MACE-MPA-0 (machine-learned potential) gives a neutral molybdenum monovacancy in WMo2Si6 (space group C222) (36-atom supercell, referenced to the pure elements) a formation energy E_f of 2.9 eV.